## Pt(acac)2–O$_2$–H$_2$ thermal ALD process for Pt on Pt(111), doses: 10 Pa for 2 s then 100 Pa for 10 s then 100 Pa for 10 s, with 5 s purges, acac: acetylacetonate
a mean-field microkinetic model on rev-vdW-DF2 (worse than guessing on published processes) results
remark: this model missed its lab check; the model has no sink for the precursor's carbon, so any that stays limits growth; no sign that the precursor is stable; the precursor may go on decomposing, so the real window may end far lower; the film may be impure
highest temperature of the ALD window (scanned from 50 to 400 °C): 400 °C